Simulation summary

Formula, Space group, System, Functional, Remark, Result
bare (111)-oriented gold surface, -, "ordered monolayer of the thiol C11H22S (R-SH → RS* + ½ H2, R = undec-10-enyl), Γ = 4.58 molecules nm⁻², 1/cell", BEEF-vdW on rev-vdW-DF2 geometries, this kind of calculation missed its lab check; without the metal adatoms that real thiolates bind; such changes were mostly too negative; without the herringbone reconstruction, change in work function after coating (Δφ) -1.02 eV
IGZO, No. 10, "Ir substitutional on Ga, Ga and Zn ordered in rows, charge 0, spin 1, about Cs symmetry, nucleus: O with 1 Ga at 1.86 Å, 1 Zn at 1.99 Å and 1 Ir at 2.02 Å, 2.02 Å from the atom with the most spin, mean of 2 alike", DD-PBE0 on HSE06 geometries, -, "¹⁷O isotropic hyperfine coupling constant -22.5 MHz; axial component of the ¹⁷O hyperfine tensor, (A∥ − A_iso)/2 4.76 MHz; ¹⁷O quadrupole coupling constant 6.01 MHz; net spin within the atom's Voronoi cell 0.125 electrons"